{"formula": "α-gallium(III) oxide", "sg": "R-3c", "case": "substitutional Cl on the O site, charge +1, no free-carrier scattering, 1e20 defects/cm³, averaged over directions", "xc": "r2SCAN + T-matrix and Boltzmann transport", "remark": "this method missed its lab check on dopants that give free carriers; the defect's scattering is probably a little low", "lattice thermal conductivity (LTC) at T = 200 K [W/m-K]": 24.1, "lattice thermal conductivity (LTC) at T = 400 K [W/m-K]": 10.9, "lattice thermal conductivity (LTC) at T = 600 K [W/m-K]": 7.23}
{"formula": "4H-silicon carbide", "case": "interstitial Zn atom, 4H polytype, neutral, 1e20 defects/cm³, averaged over directions", "xc": "HSE06 (partly with r2SCAN force constants) + T-matrix and Boltzmann transport", "remark": "the same calculation in r2SCAN missed its lab check; from a small supercell, whose images affect the defect strongly", "lattice thermal conductivity (LTC) at T = 200 K [W/m-K]": 247, "lattice thermal conductivity (LTC) at T = 400 K [W/m-K]": 125, "lattice thermal conductivity (LTC) at T = 600 K [W/m-K]": 90.1}
{"formula": "sapphire (aluminum oxide)", "case": "interstitial P atom, charge -1, no free-carrier scattering, 1e20 defects/cm³, averaged over directions", "xc": "PBEsol (partly with r2SCAN force constants) + T-matrix and Boltzmann transport", "remark": "the same calculation in r2SCAN missed its lab check on dopants that give free carriers; the defect's scattering is probably a little low", "lattice thermal conductivity (LTC) at T = 200 K [W/m-K]": 35.6, "lattice thermal conductivity (LTC) at T = 400 K [W/m-K]": 18.0, "lattice thermal conductivity (LTC) at T = 600 K [W/m-K]": 12.8}
{"formula": "cassiterite (stannic oxide)", "case": "substitutional Ga on the Sn site, charge +1, no free-carrier scattering, 1e20 defects/cm³, averaged over directions", "xc": "PBEsol (partly with r2SCAN force constants) + T-matrix and Boltzmann transport", "remark": "the same calculation in r2SCAN missed its lab check on dopants that give free carriers; the defect's scattering is probably a little low", "lattice thermal conductivity (LTC) at T = 200 K [W/m-K]": 36.8, "lattice thermal conductivity (LTC) at T = 400 K [W/m-K]": 20.0, "lattice thermal conductivity (LTC) at T = 600 K [W/m-K]": 13.8}